First-principles data

r2SCAN+rVV10 gives tetragonal Lu5Pd2Bi [No. 140] a net moment of 0.00 μB/atom.
DFT (r2SCAN) predicts that tetragonal HfCu4Al8 [No. 139] has a net moment of 0.00 μB/atom.